(100) ordered Mg<sub>0.5</sub>Cd<sub>0.25</sub>Zn<sub>0.25</sub>O surface [I-42m, #121], slab thickness = 11.8 Å | vdW-DF2 (remark: doubtful: the gap is so narrow that the bands may be crossed or inverted) | calculated band gap 0.14 eV
(100) InAg<sub>2</sub>Sr<sub>2</sub> surface [C2/c, #15], slab thickness = 10.2 Å | DFT-HSE06 | vacuum work function 2.50 eV
InLa<sub>3</sub>O [R-3m, #166] | DFT-PBEsol | electronic density of states near the Fermi level (within about 0.4 eV) 0.708 states/eV per atom
AlMg<sub>3</sub>Co<sub>6</sub>Si<sub>2</sub> [Immm, #71] | DFT-PBEsol | longitudinal sound velocity v<sub>l</sub> (polycrystalline) 7.170 km/s | aggregate shear-wave velocity V<sub>S</sub> 4.210 km/s | θ<sub>D</sub> from elastic constants 616.2 K
In<sub>2</sub>CuLiSe<sub>4</sub> [I-42m, #121], tin replacing indium, 1-in-8 replacement | vdW-DF2 (remark: doubtful: it includes the strain energy of another functional's geometry) | ΔE<sub>sub</sub> 0.74 eV
Al<sub>3</sub>Pt<sub>12</sub>Ta [P4/mmm, #123], neutral boron in an interstitial position, 32-atom supercell, elemental reference states | PET-OMAD-S (machine-learned potential) | E<sub>f</sub> 1.52 eV
(010) ordered Mg<sub>0.5</sub>Zn<sub>0.5</sub>S surface [Pmc2<sub>1</sub>, #26], slab thickness = 13.5 Å | sX-LDA | calculated lowest direct bandgap 3.396 eV
(11-20) Hg<sub>2</sub>Ca surface [P6/mmm, #191], slab thickness = 12.2 Å | BLYP | calculated band gap 0.00 eV
La2InGa [Fm-3m], (110) surface, 16.2 Å film | HSE12 | vacuum work function 3.00 eV
(001) Ti<sub>2</sub>HfGeO<sub>8</sub> surface [Immm, #71], slab thickness = 9.8 Å | DFT-HSE06 | calculated band gap 3.10 eV
Cr3CoTe8 [C2/m], sheet, 1 layer | PBEsol+DMFT | largest screened d-shell local moment in the paramagnetic phase 3.097 μB | largest instantaneous d-electron local moment 3.365 μB
Al<sub>9</sub>Y<sub>2</sub>Ca [R-3m, #166], tungsten replacing calcium, 1-in-4 replacement | DFT-HSE06 | electronic density of states near the Fermi level (within about 0.4 eV) 0.390 states/eV per atom